DFT (PBE) gives BaSrZr₂O₆ (Amm2, #38) a formation energy of -3.30 eV/atom.